Computed values

DFT-PBEsol predicts that Mo6Ta2Nb (P-31m, #162) has a ΔEf of -0.11 eV atom⁻¹.

r2SCAN-L predicts that fluorite-type Sn2Pt (Fm-3m, #225) (remark: doubtful) has a density of electronic states g(E) within roughly 0.4 eV on either side of the Fermi level of 0.426 states/eV per atom.

DFT-PBEsol gives chalcopyrite InLiS2 a low-frequency dielectric constant of 8.1.

HSE06+BSE predicts that wolframite-type NbScO4 (P2/c, #13) has an Eb (lowest direct exciton) of 0.644 eV, an E_opt (first bright exciton) of 4.650 eV and a 589 nm refractive index with excitonic contributions included of 2.341.

DFT-HSE06 predicts that Au3RbSi (R3m, #160) has a lowest Γ-point phonon frequency excluding acoustic modes (imaginary reported as negative) of 42.97 cm^-1.

HSE06+D3 gives OF2 (I4_1/amd, #141) (at a pressure of 2 GPa) (remark: doubtful: two programs disagree under rVV10) a theoretical direct band gap of 6.001 eV.

DFT-r2SCAN predicts that PdIrTi6 (I4/mmm, #139) has a cell length a of 4.378 Å, a lattice constant c of 13.35 Å, a theoretical density of 7.604 g cm⁻³ and a ⟨dNN⟩ of 2.724 Å.

r2SCAN+rVV10 gives MoNbSeTe3 (P3m1, #156) (ε_biax = -1.5% in the (0001) plane) a strain perpendicular to the (0001) plane of 0.650 %.

GAM gives NiCuGaAl (F-43m) a volume of 12.8 Å³/atom.

mBEEF gives CaLaAg2 (Fm-3m) a ΔEf of -0.38 eV atom⁻¹.

DFT-PBEsol gives KSeO2Cl (P2_1/m, #11) (remark: doubtful) a mh* (harmonic average over directions) of 0.779 m_0.

DFT-PBEsol predicts that BiNiSc (F-43m, #216) (lattice fixed to that of YNiBi) has a largest atomic spin magnetic moment of 0.000 μB.